Computed values

Q: What does r²SCAN give for Ga4ScAlN6 in Cm (-1.2% uniaxial strain along [001]) (remark: doubtful)?
A: The directionally averaged hole effective mass (harmonic mean) is 0.780 m_0.

Task: estimate the r2SCAN+rVV10 result for ordered BaSn0.5Ge0.5F4 in P4mm.
Answer: directionally averaged hole effective mass (harmonic mean) 2.936 m_0

Task: estimate the GGA-PBE result for Sc2Ti2O7 in C2/m (-0.75% biaxial strain in the (010) plane) (remark: doubtful).
Answer: directionally averaged hole effective mass (harmonic mean) 1.321 m_0

Task: estimate the WC+SOC result for GeTiO3 in Pm-3m (remark: doubtful).
Answer: directionally averaged hole effective mass (harmonic mean) 1.726 m_0

Q: What does GGA-PBEsol give for KYS2 in R-3m (+1.5% uniaxial strain along [11-20])?
A: The directionally averaged hole effective mass (harmonic mean) is 0.560 m_0, the E(ε) − E(0) is 1.319 meV/atom and the uniaxial stress (+ tensile, − compressive) is 1.164 GPa.

Q: What does LDA give for a two-dimensional crystal of GeBiInTe4 (-1% biaxial strain in its plane) (remark: doubtful)?
A: The directionally averaged hole effective mass (harmonic mean) is 0.280 m_0.

Q: What does SCAN give for sinoite (Si2N2O) (-2% uniaxial strain along [100]) (remark: doubtful)?
A: The directionally averaged hole effective mass (harmonic mean) is 2.829 m_0.

Q: What does GGA-PBE give for Ca2PbF6 in P-3m1?
A: The directionally averaged hole effective mass (harmonic mean) is 4.862 m_0.